Calculated properties

1. beta-Ga<sub>2</sub>O<sub>3</sub>, N<sub>O</sub>, most favourable atomic arrangement for each defect charge: DFT-HSE06 (remark: not checked against measurements) defect relaxation volume for q = 0 2.2 Å³
2. 4H-SiC in P63mc, B on Si's site next to interstitial O, in its lowest form at each charge: DFT-HSE06 (remark: not checked against measurements) defect relaxation volume for q = 0 5.5 Å³, dE_f/dε for biaxial strain in the (001) plane, tension positive, q = 0 -140 meV/%, lowest slope of formation energy vs. tensile strain among defect orientations, uniaxial stress along [100], charge 0 -123 meV/%, dE_f/dε for uniaxial stress ∥ [100] (ε > 0 in tension, q = 0, max. over orientations) 79 meV/%
3. fcc Ni, v<sub>Ni</sub>-Cu<sub>Ni</sub> pair, most stable configuration on the diffusion path: RPBE (remark: a rival form or path lies close; this method missed its lab check) relaxation volume ΔV<sub>rel</sub> -2.7 Å³
4. fcc Ag, Mg<sub>Ag</sub>: RPBE (remark: the same calculation in PBEsol missed its lab check) relaxation volume ΔV<sub>rel</sub> 0.4 Å³, slope of the defect formation energy versus biaxial strain in the (111) plane (tensile positive) -2 meV/%, slope of defect formation energy vs. axial tensile strain, uniaxial stress in the [100] direction 0 meV/%
5. Cu in Fm-3m, W<sub>Cu</sub>: DFT-r2SCAN relaxation volume in a 216-site supercell 5.9 Å³, nearest defect atom–Cu distance 2.57 Å, Bader charge of the W defect atom 0.57 e
6. CsCl-type NiAl, Ge<sub>Al</sub>: RPBE (remark: not checked against measurements) relaxation volume ΔV<sub>rel</sub> 0.8 Å³, slope of the defect formation energy versus biaxial strain in the (001) plane (tensile positive) -5 meV/%, slope of defect formation energy vs. axial tensile strain, uniaxial stress in the [100] direction -2 meV/%
7. zinc-blende SiGe in F-43m, B on Si's site next to a vacancy of Si, an ordered alloy, in its lowest form at each charge: DFT-r2SCAN (remark: the spin is unsure; the pair may not be bound; not checked against measurements) Ω<sub>rel</sub> for q = -2 with E<sub>F</sub> at the valence-band maximum -26.8 Å³, relaxation volume for q = -2, E<sub>F</sub> at the CBM -21.1 Å³, lowest (most negative or least positive) strain derivative of the formation energy among defect orientations, (001) biaxial tension, charge state -2, Fermi level at the valence band maximum 140 meV/%, (dE_f/dε_∥)_max over orientations, (001) biaxial strain, tension positive, q = -2, E<sub>F</sub> = E<sub>VBM</sub> 205 meV/%, dE_f/dε for uniaxial stress ∥ [110] (ε > 0 in tension, q = -2, E<sub>F</sub> = E<sub>VBM</sub>, min. over orientations) 44 meV/%, maximum strain derivative of the defect formation energy over orientations, uniaxial tension along [110], charge state -2, Fermi level at the VBM 106 meV/%
8. A-La<sub>2</sub>O<sub>3</sub>, v<sub>La</sub>-F<sub>O</sub> pair, most favourable atomic arrangement for each defect charge: DFT-HSE06 (remark: an unsure charge correction; not checked against measurements) Ω<sub>rel</sub> for q = -4 with E<sub>F</sub> at the valence-band maximum 15.1 Å³, relaxation volume for q = -4, E<sub>F</sub> at the CBM 11.7 Å³
9. InGaZnO<sub>4</sub> in P2/m, F<sub>i</sub>-Al<sub>Zn</sub> pair, cation-ordered structure, lowest-energy configuration for each charge state: DD-r2SCAN (remark: not checked against measurements) defect relaxation volume for q = 0 4.5 Å³, dE_f/dε for biaxial strain in the (001) plane, tension positive, q = 0 -226 meV/%, dE_f/dε (uniaxial stress ∥ [100], tensile ε > 0, q = 0) -64 meV/%
10. C54 TiSi<sub>2</sub> in Fddd, Sc<sub>Ti</sub>: DFT-PBEsol (remark: not checked against measurements) relaxation volume ΔV<sub>rel</sub> 6.3 Å³, slope of the defect formation energy versus biaxial strain in the (001) plane (tensile positive) -86 meV/%, slope of defect formation energy vs. axial tensile strain, uniaxial stress in the [100] direction -38 meV/%
11. theta-Al<sub>2</sub>O<sub>3</sub>, v<sub>Al</sub>-Ga<sub>Al</sub> pair, most stable configuration on the diffusion path: DFT-r2SCAN (remark: a rival form or path lies close; not checked against measurements) Ω<sub>rel</sub> for q = -3 with E<sub>F</sub> at the valence-band maximum 4.6 Å³, relaxation volume for q = -3, E<sub>F</sub> at the CBM -17.0 Å³
12. m-HfO<sub>2</sub>, Ru<sub>i</sub>, most favourable atomic arrangement for each defect charge: DD-r2SCAN (remark: not checked against measurements) defect relaxation volume for q = 0 11.6 Å³, dE_f/dε for biaxial strain in the (001) plane, tension positive, q = 0 -244 meV/%, dE_f/dε (uniaxial stress ∥ [100], tensile ε > 0, q = 0) -190 meV/%